{"formula": "Hf2 In2 Ir2 Pd1 Ti1 Zn1", "sg": "Amm2, No. 38", "xc": "r²SCAN", "average distance from Hf to its 13 nearest neighbors [Å]": 3.000}
{"formula": "Al1 Ga2 Hf1 Ni1 Ru2 Ti2", "sg": "Amm2, No. 38", "xc": "r²SCAN", "average distance from Hf to its 13 nearest neighbors [Å]": 2.890}